Computed values

- MnSnGeO5 (space group #15): r2SCAN+U electron mass (at 17° from a) 0.33 m_e, electron mass (across that direction) 0.32 m_e
- Rb2MgBr3Cl (space group #71): r2SCAN+rVV10 electron mass (along b) 0.34 m_e, electron mass (along a) 0.38 m_e, electron mass (along c) 0.40 m_e
- K2PdF6 (space group #164): r²SCAN electron mass (in the ab plane) 3.0 m_e
- Rb4Mg3F10 (space group #139): r²SCAN electron mass (in the ab plane) 0.55 m_e, electron mass (along c) 1.6 m_e